Simulation summary

At the HISS level, a (100)-oriented tetragonal HfNb2Ga2 surface (P4/mbm) (film 17.5 angstroms in thickness) shows a density of states within about 0.2 eV of the Fermi level of 0.573 states/eV per atom. According to GGA-PBEsol, a (001)-oriented monoclinic V2Au surface (C2/m) (film 11.8 angstroms in thickness) has a density of states within about 0.2 eV of the Fermi level of 1.109 states/eV per atom. At the LDA level, a (100)-oriented orthorhombic Sc2Se surface (Pnma) (film 3.6 angstroms in thickness) shows a density of states within about 0.2 eV of the Fermi level of 1.791 states/eV per atom. According to r2SCAN+SOC, a (010)-oriented monoclinic Sc3Hf2ZrN6 surface (C2/m) (film 14.3 angstroms in thickness) has a density of states within about 0.2 eV of the Fermi level of 0.354 states/eV per atom. According to v2-sregTM, orthorhombic TiCoGeSi (Pmn21) has a density of states within about 0.2 eV of the Fermi level of 0.538 states/eV per atom. At the BEEF-vdW level, tetragonal Pt4NiAg (P4/mmm) shows a density of states within about 0.2 eV of the Fermi level of 1.031 states/eV per atom, a spin polarisation near the Fermi level of -13.18 % and a largest spin moment on one atom of 0.786 μB. At the GGA-PBEsol level, the (010) surface of HfTiSi (Pnma) (7.3 Å film) shows a density of states within about 0.2 eV of the Fermi level of 1.055 states/eV per atom. At the vdW-DF3-opt2 level, Pd2CuIn4 (R-3m) shows a density of states within about 0.2 eV of the Fermi level of 0.420 states/eV per atom.